First-principles data

Calculations on a freestanding (001)-oriented Hf0.5Zr0.5O2 thin film 6 cation layers thick, cut from the ferroelectric orthorhombic Pca2_1 phase (polar axis c, Hf and Zr in alternate planes, with 1 × (O replaced by N on the positive face and O replaced by F on the negative face) per 26 Å² cell) with r²SCAN+rVV10 (remark: not checked against measurements) yield a σ_surf along the 5.04 Å cell vector (tension-positive convention) of -0.35 N/m, a surface stress in the in-plane direction orthogonal to the 5.04 Å edge of the surface cell (positive values tensile) of -1.35 N/m and an absolute shear surface stress along the 5.04 Å lattice vector of 0.32 N/m.
Calculations on a freestanding (010)-oriented HfO2 thin film 6 cation layers thick, cut from the ferroelectric orthorhombic Pca2_1 phase (polar c axis, 1×2 supercell, clean surfaces) with r²SCAN+rVV10 (remark: not checked against measurements) yield a σ_surf along the 5.04 Å cell vector (tension-positive convention) of -2.22 N/m, a surface stress in the in-plane direction orthogonal to the 5.04 Å edge of the surface cell (positive values tensile) of 1.19 N/m and an absolute shear surface stress along the 5.04 Å lattice vector of 0.01 N/m.